{"compound": "Ta2Cr", "space_group": "I4/mmm", "method": "HSE", "C44 [GPa]": -10.69}